Calculations on the gas-phase reaction Nb(N(CH3)2)5 → Nb(CH3NCH2)(N(CH3)2)3 + HN(CH3)2 with transition-state theory on ωB97M-V//PBE0-D3(BJ) with Lindemann falloff (remark: this method missed its lab check on main-group rates) yield a base-10 logarithm of the reaction rate constant in s⁻¹ at 300 °C in N2 at 100 Pa of 1.4. With rev-vdW-DF2 + harmonic transition-state theory, we obtain for N diffusion toward the bulk at the tetragonal MoSi2(112) surface with Si termination (1.2 × 10¹⁴ N atoms/cm², from the preferred adsorption site to the preferred site up to 2.15 Å below the surface) (remark: not checked against measurements) a log₁₀ rate constant (s⁻¹) at 200 °C of -10.5, a log₁₀ rate constant (s⁻¹) at 300 °C of -6.4 and a log₁₀ rate constant (s⁻¹) at 400 °C of -3.5. Calculations on the reaction Si-O + H2 → Si-H + H-O of one molecule with one Si-O bond in H-free amorphous silicon oxycarbide with 9 at.% C (Si42C10O64 model) (site selected for a low-energy activated complex, Si–O distance 1.7 Å, first shell of 3 O and 1 C for the attacked Si and 2 Si for the leaving O, Si–O–Si = 125°) with transition-state theory on r²SCAN+rVV10 (remark: not checked against measurements; the glass is a bond-switching model; may be several orders of magnitude too high; no tunnelling or back reaction) yield a log10 of the rate constant in s⁻¹ from the pre-reaction complex at 25 °C of -17.6 and a log10(r/s⁻¹) for the per-bond rate r at 25 °C and an equilibrium gas pressure of 1 bar of -18.9. Calculations on the reaction Al-O + NH3 → Al-NH2 + H-O of one molecule with one Al-O bond in non-crystalline Al2O3 (for one 1.83 Å Al–O bond chosen for its low-energy transition state, attacked Al coordinated by 5 O, leaving O by 3 Al, Al–O–Al angles 118° and 148° to that bond) with transition-state theory on r²SCAN+rVV10 (remark: not checked against measurements; a learned potential made the glass; other bonds change too; the search is unsure in glasses with a metal; no tunnelling or back reaction) yield a log10 of the rate constant in s⁻¹ from the pre-reaction complex at 400 °C of 7.7 and a log10 of the rate constant in s⁻¹ from the pre-reaction complex at 900 °C of 10.1. With rev-vdW-DF2 + harmonic transition-state theory, we obtain for oxygen diffusion from below toward the Rh(111) surface (O coverage 5.3 atoms/nm² (3 per cell), most weakly bound atom moving from its most stable subsurface site (depth ≤ 2.15 Å) to its most stable surface site, the rest staying adsorbed) (remark: not checked against measurements) a log₁₀ rate constant (s⁻¹) at 200 °C of 11.9, a log₁₀ rate constant (s⁻¹) at 300 °C of 12.1 and a log₁₀ rate constant (s⁻¹) at 400 °C of 12.2. With BEEF-vdW + harmonic transition-state theory on rescaled rev-vdW-DF2 geometries and vibrations, we obtain for inward diffusion of N at the Mo(110) surface (1.8 N atoms/nm², from its most stable site on the surface to that up to 2.15 Å deep) a log₁₀ rate constant (s⁻¹) at 200 °C of -9.4, a log₁₀ rate constant (s⁻¹) at 300 °C of -5.5 and a log₁₀ rate constant (s⁻¹) at 400 °C of -2.8. Calculations on the reaction C=C + HF → C(F)-CH of one molecule with one C=C bond in hydrogen-containing amorphous carbon (36 at.% H, cell formula C96H54) (at one 1.32 Å bond picked as typical, with the attacked C bonded to 3 C, and the double bond's other C to 3 C at angles of 116° and 126° to the bond) with transition-state theory on r²SCAN+rVV10 (remark: not checked against measurements; the glass is a bond-switching model; may be several orders of magnitude too high; no tunnelling or back reaction) yield a log10 of the rate constant in s⁻¹ from the pre-reaction complex at 25 °C of -26.5 and a log10(r/s⁻¹) for the per-bond rate r at 25 °C and an equilibrium gas pressure of 1 bar of -26.5. Calculations on outward diffusion of H at the Ni/Si-terminated NiSi(111) surface (axes b < a < c, the most weakly bound atom of an adsorbed layer of 10.4 H atoms/nm² (8 per cell), with the others left on the surface, from its most stable site up to 2.15 Å deep to that on the surface, no tunneling) with rev-vdW-DF2 + harmonic transition-state theory (remark: not checked against measurements) yield a log₁₀ rate constant (s⁻¹) at 200 °C of 12.2, a log₁₀ rate constant (s⁻¹) at 300 °C of 12.4 and a log₁₀ rate constant (s⁻¹) at 400 °C of 12.5.